Computed values

GaSe2 (P-1, #2)
functional: r2SCAN+rVV10
electron band mass: 0.37 mₑ

C10H12O2 (P-1, #2)
functional: r2SCAN+rVV10
DOS effective mass md* of the conduction band: 2.4 mₑ
conduction-band effective DOS at 300 K: 9.2e+19 per cm³
splitting between the lowest and second-lowest conduction bands: 0.03 eV
mh: 4.1 mₑ
hole DOS mass mdh: 3.6 mₑ
300 K effective density of valence-band states NV: 1.7e+20 per cm³

Ba3Sr2Ca4Mg3Si6O24 (P3, #143)
functional: DFT (r2SCAN)
DOS effective mass md* of the conduction band: 0.43 mₑ
conduction-band effective DOS at 300 K: 7.2e+18 per cm³
splitting between the lowest and second-lowest conduction bands: 0.17 eV
mh: 14 mₑ
hole DOS mass mdh: 9.1 mₑ
300 K effective density of valence-band states NV: 6.9e+20 per cm³

YPd5Al (P4/mmm, #123)
functional: DFT (r2SCAN)
ħω_p: 4.24 eV
square root of the mean-square Fermi velocity: 6.47 ×10⁵ m/s
ρ0λ product: 18.5 ×10⁻¹⁶ Ω m²
ħω_p,min: 4.08 eV
largest principal value of ωp: 4.31 eV
product of bulk resistivity and mean free path (ρ0λ) along the optimal axis: 18.4 ×10⁻¹⁶ Ω m²

FeCo2 (C2/m, #12)
functional: DFT (r2SCAN)
elastic constant C44: 148 GPa
elastic constant C55: 128 GPa
elastic constant C66: 82.8 GPa
elastic constant C15: 14.0 GPa
elastic constant C25: 27.9 GPa
elastic constant C35: -36.0 GPa

potassium manganese chloride (Pnma, #62)
functional: r2SCAN+U
mh* (∥ b): 3.7 mₑ
hole effective mass along a: 4.4 mₑ
hole eff. mass (c direction): 5.4 mₑ

Rb4H3Cl (Cmmm, #65)
functional: r2SCAN+rVV10
E_above_hull: 15 meV/atom
cohesive energy Ec: 2.22 eV per atom
ρ_calc: 2.72 g/cm^3

Ba2IrPt3Sb4 (P-4m2, #115), Sb-121 Mossbauer data
functional: DFT (r2SCAN)
average isomer shift relative to InSb: 0.61 mm/s

Rb2LiTaSe4 (Fddd)
functional: r2SCAN+rVV10
electric field gradient Vzz at Rb: 3.20 ×10²¹ V/m²
Rb quadrupolar asymmetry parameter ηQ: 0.78
size of the Rb NMR quadrupolar coupling CQ: 10.3 MHz
highest pure quadrupole resonance frequency of rubidium: 5.67 MHz
electric field gradient Vzz at Li: -0.044 ×10²¹ V/m²
Li quadrupolar asymmetry parameter ηQ: 0.53

Li3PaV2Te6 (C2/m, #12)
functional: hybrid DFT (HSE06)
calculated smallest direct gap: 2.00 eV
calculated band gap with SOC: 1.76 eV

LiVRuSi (F-43m, #216)
functional: DFT (r2SCAN)
r2SCAN-calculated gap in the absence of spin-orbit effects: 0.34 eV

C17H15NNiO5S (P-1, #2)
functional: r2SCAN+rVV10
average QTAIM charge of N: -1.32 e
average QTAIM charge of H: 0.07 e
average QTAIM charge of Ni: 1.28 e
average QTAIM charge of C: 0.29 e
average QTAIM charge of O: -1.22 e
average QTAIM charge of S: 0.19 e

In3Sn5 (Pmmm)
functional: DFT (r2SCAN)
calculated bandgap: 0.0 eV

Ba4GaAs4 (P42/nmc)
functional: r2SCAN+rVV10
average QTAIM charge of Ba: 1.32 e
average QTAIM charge of Ga: 0.46 e
average QTAIM charge of As: -1.43 e

CsGdTe4 (P4/nbm, #125)
functional: r2SCAN+rVV10 shifted to the HSE06 gap
refractive index in the long-wavelength limit: 3.00
high-frequency relative permittivity: 9.02
index of refraction at 589 nm: 3.86
zero-frequency electronic birefringence Δn(0): 0.845
Δn at 589 nm: 1.798
photon energy hν at the 1 per micron onset of direct absorption: 1.73 eV

Rh3Pt (Pm-3m)
functional: DFT (r2SCAN)
ħω_p: 9.29 eV
square root of the mean-square Fermi velocity: 5.72 ×10⁵ m/s
ρ0λ product: 3.42 ×10⁻¹⁶ Ω m²